Simulation summary

Task: estimate the HSE12s+SOC result for the (110) surface of AuRuTi$_{2}$ [P4/mmm, #123] (10.7 Å film) (remark: doubtful: it includes the strain energy of another functional's geometry).
Answer: specific surface energy 1.88 J/m²

Q: What does hybrid DFT (HSE06) give for the (10$\bar{1}$0) surface of CoFe$_{2}$ [P$\bar{3}$m1, #164] (6.9 Å film)?
A: The vacuum work function is 4.21 eV.

Task: estimate the DFT (r2SCAN) result for Zr at the Sc position ($\mathrm{Zr_{Sc}}$) (site 3 of 3) in Al$_{3}$InN$_{7}$Sc$_{3}$ [Cm, #8] (1 in 9).
Answer: lattice parameter a 9.623 angstrom, unit cell dimension b 4.425 angstrom, c-axis lattice parameter 6.870 angstrom, average distance from the dopant site to its 6 nearest neighbors 2.227 angstrom and per-atom volume change ΔV/V$_{0}$ 0.517 %

Task: estimate the SOGGA result for the (100) surface of MoNb$_{5}$Ti$_{2}$ [I4/mmm, #139] (6.8 Å film).
Answer: density of states within about 0.2 eV of the Fermi energy 1.363 states/eV per atom